Compound  Symmetry  System  Method  Result
Sb2Se2Te  R3m  neutral Te vacancy, under +2% of biaxial strain in the (0001) plane, 35-atom cell  PBE+D3(BJ)  mean outward displacement of first-shell atoms from the defect site -0.147 Å; maximum atomic displacement in the host lattice 0.190 Å
WNb3  Pmmm  Ta substituting for Nb (site 2 of 3), under -0.8% of biaxial strain in the (100) plane ({110} on the underlying cubic axes), 1 in 24  WC  DOS near EF (about ±0.4 eV) 0.974 states/eV per atom